First-principles data

Calculations on the (v_{O} + H_{i}) complex in rhombohedral LaAlO3 with HSE06 hybrid DFT (remark: the atom fills the vacancy) yield a net spin moment at charge +1 of 0 μB.